DFT results

PET-OMAD-S+D3(BJ) (machine-learned potential) run on monoclinic Mo4Se4TeS3 (Cm, #8), uniaxially strained by +3% along [100] finished: energy relative to the unstrained cell = 3.588 meV/atom, uniaxial stress, positive in tension = 1.895 GPa
non-SCC DFTB (tight binding) run on quartz (SiO2) (P3221, #154), (0001) plane strained biaxially by -0.5% finished: energy relative to the unstrained cell = 0.147 meV/atom, mean in-plane stress, positive in tension = -0.389 GPa
PBEsol run on rhombohedral YScO3 (R3c, #161), uniaxially strained by -0.75% along [0001] finished: energy relative to the unstrained cell = 0.369 meV/atom, uniaxial stress, positive in tension = -1.104 GPa
SevenNet-0 (machine-learned potential) run on monoclinic Co5NaO3F5 (Cm, #8), uniaxially strained by -3% along [010] (remark: not the ground state) finished: energy relative to the unstrained cell = 2.149 meV/atom, uniaxial stress, positive in tension = -1.829 GPa
LDA run on monoclinic NaHS (P21/m, #11), strained +3.6% in shear between [001] and [010] finished: energy relative to the unstrained cell = 0.594 meV/atom, shear stress = 0.340 GPa
PET-OMAD-S (machine-learned potential) run on tetragonal ordered Hf0.25Zr0.75O2 (P-4m2, #115), (001) plane strained biaxially by +1.6% finished: energy relative to the unstrained cell = 9.438 meV/atom, mean in-plane stress, positive in tension = 8.387 GPa
PET-OMAD-S (machine-learned potential) run on MgScGaSnN4 (Pm), +1.2% biaxial strain in the (100) plane finished: energy relative to the unstrained cell = 2.655 meV/atom, mean in-plane stress, positive in tension = 2.645 GPa
PBE run on tetragonal ordered Mg0.5Cd0.5Te (P-4m2, #115), uniaxially strained by +2.4% along [001] (remark: doubtful: it includes the strain energy of another functional's geometry) finished: energy relative to the unstrained cell = -0.210 meV/atom
PET-OMat-S (machine-learned potential) run on SrSi6N8 (Imm2), +3% shear strain between [001] and [100] finished: energy relative to the unstrained cell = 4.192 meV/atom, shear stress = 3.571 GPa
PET-OMat-S (machine-learned potential) run on GaAlO3 (R3), +3% biaxial strain in the (0001) plane, other dimensions held finished: energy relative to the unstrained cell = 25.79 meV/atom, mean in-plane stress, positive in tension = 13.07 GPa
PBEsol run on In2AlN3 (P-3m1), +2.4% uniaxial strain along [11-20], other dimensions held finished: energy relative to the unstrained cell = 6.565 meV/atom, uniaxial stress, positive in tension = 7.905 GPa
MACE-MPA-0 (machine-learned potential) run on Li7TaO6 (R3), -1.5% uniaxial strain along [0001], other dimensions held finished: energy relative to the unstrained cell = 1.220 meV/atom, uniaxial stress, positive in tension = -2.750 GPa